At the DFT-PBEsol level, GaNiO3 (No. 148) (remark: not the ground state) shows a net magnetic moment μ of 0.00 Bohr magnetons per atom.
According to PBE+U, Sr2CrMnO5 (No. 46) has a net magnetic moment μ of 0.78 Bohr magnetons per atom.